DFT results

HSE06 hybrid DFT predicts that monoclinic Al1 Ga1 In2 Se4 (Cm) has a mixing enthalpy with respect to Cm InAlSe2 and Cm InGaSe2 of 0.885 meV atom⁻¹ and a mh* (harmonic average over directions) of 0.393 m_e.